Calculated properties

Calculations on the La_Zr-V_O complex in ZrSiO4 (space group I4_1/amd) (defect charge of -1) with r2SCAN (remark: such values missed their lab check, which had only other elements) yield an initial-state Zr 3d core-level binding energy shift relative to the pristine crystal for an atom 2.9 Å from the defect center of -0.43 eV.

With r2SCAN, we obtain for the Sr_Hf-Y_Hf complex in ZrHfO4 (space group Pc) (polar orthorhombic phase, alternating Hf/Zr (001) layers, charge state -1) (remark: such values missed their lab check, which had only other elements) an initial-state Zr 3d core-level binding energy shift relative to the pristine crystal for an atom 3.1 Å from the defect center of -0.47 eV.